We ran r²SCAN on the (110) surface of MnPt2Al [P4/mmm] (12.1 Å film) (remark: not the ground state) and found that its electronic density of states near the Fermi level (within about 0.2 eV) is 0.358 states/eV per atom, its spin polarization around the Fermi energy is -7.96 % and its maximum site-projected spin moment is 4.482 μ_B.
When the (100) facet of Ta4Co5 [I4/mmm] (12.0 Å film) is calculated with HSE06, the electronic density of states near the Fermi level (within about 0.2 eV) is 0.489 states/eV per atom.
When the (101) facet of HfTi2Si2 [P4/mbm] (10.5 Å film) is calculated with GGA-PBEsol, the electronic density of states near the Fermi level (within about 0.2 eV) is 0.870 states/eV per atom.
We ran HSE06 on the (100) facet of SrRhZn [P4/nmm] (4.5 Å film) (remark: doubtful) and found that its electronic density of states near the Fermi level (within about 0.2 eV) is 0.417 states/eV per atom.
When khatyrkite (Al2Cu) is calculated with r²SCAN+D3(BJ), the electronic density of states near the Fermi level (within about 0.2 eV) is 0.319 states/eV per atom.
We ran GGA-PBEsol on Ru2RhCo3 [P3m1] and found that its electronic density of states near the Fermi level (within about 0.2 eV) is 0.975 states/eV per atom, its spin polarization around the Fermi energy is -14.39 %, its Voigt–Reuss–Hill shear modulus is 141.4 GPa, its Young's modulus E in the Hill approximation is 361.5 GPa, its elastic stiffness constant C11 is 491.1 GPa and its elastic stiffness constant C12 is 180.4 GPa.
When the (100) surface of Mn2CrGeN [I4/mcm] (10.3 Å film) is calculated with r²SCAN, the electronic density of states near the Fermi level (within about 0.2 eV) is 0.553 states/eV per atom, the spin polarization around the Fermi energy is 4.99 % and the maximum site-projected spin moment is 3.491 μ_B.
When the (11-20) surface of YNiCuZn [R3m] (4.1 Å film) is calculated with r²SCAN, the electronic density of states near the Fermi level (within about 0.2 eV) is 0.498 states/eV per atom.
When a (110)-oriented slab of Co2ZnSi (about 11 Å thick (on the ordered crystal's own axes)) is calculated with GGA-PBEsol, the electronic density of states near the Fermi level (within about 0.2 eV) is 0.737 states/eV per atom.
We ran r²SCAN on the (11-20) surface of MgV4AlC2 [P-6m2] (5.8 Å film) and found that its electronic density of states near the Fermi level (within about 0.2 eV) is 0.669 states/eV per atom.
When a (101) film of Sc5Pd4Al (about 10 Å thick ({510} on the underlying cubic axes), with Ni for the outermost Pd) is calculated with GGA-PBEsol, the electronic density of states near the Fermi level (within about 0.2 eV) is 0.861 states/eV per atom.
We ran r²SCAN+D3(BJ) on PdF4 [Cmce] and found that its electronic density of states near the Fermi level (within about 0.2 eV) is 0.424 states/eV per atom.
We ran HSE06 on a (10-10)-oriented slab of Zr3C2N (about 8 Å thick ({211} on the underlying cubic axes), with O for the outermost C) and found that its electronic density of states near the Fermi level (within about 0.2 eV) is 0.351 states/eV per atom.
When the (010) facet of Hf2NbVN4 [Cm] (7.8 Å film) is calculated with r²SCAN, the electronic density of states near the Fermi level (within about 0.2 eV) is 0.396 states/eV per atom.
We ran HISS on the (100) facet of CoNi4Cu5 [C2/m] (12.4 Å film) and found that its electronic density of states near the Fermi level (within about 0.2 eV) is 0.209 states/eV per atom, its spin polarization around the Fermi energy is 9.99 % and its maximum site-projected spin moment is 1.906 μ_B.
We ran r²SCAN+SOC on the (100) facet of MgTiIrPt [I-4m2] (10.3 Å film) and found that its electronic density of states near the Fermi level (within about 0.2 eV) is 0.703 states/eV per atom.
We ran HSE06 on the (100) facet of ZrCoSi [P4/nmm] (16.7 Å film) and found that its electronic density of states near the Fermi level (within about 0.2 eV) is 0.448 states/eV per atom.
When the (11-20) facet of BaSrPtSi [R3m] (8.5 Å film) is calculated with r²SCAN+SOC, the electronic density of states near the Fermi level (within about 0.2 eV) is 0.952 states/eV per atom.
When a sheet of Ga4S3Te3 [Cm] (1 layer) is calculated with rVV10, the electronic density of states near the Fermi level (within about 0.2 eV) is 0.159 states/eV per atom.
When a two-dimensional crystal of NbW2S4Te2 [Cm] (1 layer) is calculated with rev-vdW-DF2, the electronic density of states near the Fermi level (within about 0.2 eV) is 0.381 states/eV per atom.
When the (110) facet of Fe3CoPt4 [P4/mmm] (9.5 Å film) is calculated with WC, the electronic density of states near the Fermi level (within about 0.2 eV) is 1.007 states/eV per atom, the spin polarization around the Fermi energy is -57.40 % and the maximum site-projected spin moment is 3.235 μ_B.
When the (11-20) facet of Ni3Ag3Sn2 [R-3m] (10.9 Å film) is calculated with HSE06, the electronic density of states near the Fermi level (within about 0.2 eV) is 0.338 states/eV per atom.
We ran GGA-PBEsol on the (100) facet of Pt7Sn3 [C2/m] (22.8 Å film) and found that its electronic density of states near the Fermi level (within about 0.2 eV) is 0.286 states/eV per atom.
We ran r²SCAN on a (001)-oriented slab of CaRhSn2 (about 15 Å thick) (remark: doubtful) and found that its electronic density of states near the Fermi level (within about 0.2 eV) is 0.421 states/eV per atom.